crystal, symmetry, case, functional, result
CaZn3O4, "R3m, No. 160", -, GGA-PBEsol, energy of formation -1.74 eV per atom
Mg3CuS3Se, "Cm, No. 8", in the unit cell of Mg3CdS3Se, PBEsol+DMFT, largest lasting moment of a d shell in the paramagnet 0.100 μB; largest instantaneous moment of a d shell 0.523 μB; mass enhancement of the quasiparticles 1.075